DFT results

Crystal; Space group; System; Functional; Remark; Electron affinity [eV]
Ga4InAlSe6; -; freestanding sheet; LAK; doubtful; 3.55
HgCaF4; Cmmm; (100) facet, 10.9 Å slab; rSCAN; -; 5.98
Li2SiO3; Cmc21; (110) surface, 9.2 Å film; LDA; -; 2.71
In4Se3S; Pm; freestanding sheet, 1L; PBEsol+D3(BJ); doubtful; 4.35
Al2MgN2; R-3m; (11-20) facet, 6.1 Å slab; PBE; -; 3.08
Sn3SeTe2; P-3m1; (10-10) facet, 15.1 Å slab; HSE06@PBE; -; 4.00
phenacite-type germanium(IV) nitride; -; (0001) facet, 4.6 Å slab; WC; -; 5.52
Ga4TeSeS2; Cm; freestanding sheet, 2 layers thick; MS2; doubtful; 4.36